First-principles data

r2SCAN ΔSCF on HSE06 geometries predicts that a Si atom (bonded to 4 Si at 2.43 to 2.51 Å; 1.8 Å from the defect's centre; 3.4 Å into the Si from the interface) at a Si vacancy with added H (charge 0; spin moment 1 μB; 3.0 Å into the Si from the interface) in a stack of model 3 of the SiO2/Si(001) interface (remark: atoms' shifts narrowly missed their lab check; one small model of the interface; the mean of any spin-split line; atoms move off their sites; the frozen core made Si's shifts 12% too large in test molecules) has a core-level Si 2p binding-energy shift (relative to the same atom without the defect) of 0.32 eV. HSE06 ΔSCF predicts that a Si atom (bonded to 2 O at 1.64 Å, 1 C at 1.86 Å and 1 Si at 2.53 Å; 1.5 Å from the defect's centre; 1.0 Å into the amorphous SiO2 from the interface at the C face (000-1) of 4H-SiC) at an O vacancy (charge 0; 1.5 Å into the amorphous SiO2 from the interface at the C face (000-1) of 4H-SiC) in a stack of nitrided SiO2 on the polar faces of 4H-SiC (remark: atoms' shifts narrowly missed their lab check; one small model of the interface; the frozen core made Si's shifts 12% too large in test molecules; includes this model's interface dipole) has a core-level Si 2p binding-energy shift (relative to the mean line inside the 4H-SiC without the defect) of 1.17 eV. PBEsol ΔSCF on HSE06 geometries predicts that a Si atom (bonded to 3 Si at 2.33 to 2.35 Å and 1 Ge at 2.38 Å; 3.0 Å from the defect's centre; 0.7 Å into the Si0.5Ge0.5 from the interface) at interstitial H (charge +1; at the interface) in a stack of fully strained Si0.5Ge0.5 epilayer on (001)-oriented silicon (remark: atoms' shifts narrowly missed their lab check; one small model of the interface; the frozen core made Si's shifts 12% too large in test molecules) has a core-level Si 2p binding-energy shift (relative to the mean line inside the Si0.5Ge0.5 without the defect) of 0.26 eV, an initial-state part of the Si 2p shift (relative to the mean line inside the Si0.5Ge0.5 without the defect) of 0.23 eV and a final-state (screening) part of the Si 2p shift (relative to the mean line inside the Si0.5Ge0.5 without the defect) of 0.03 eV.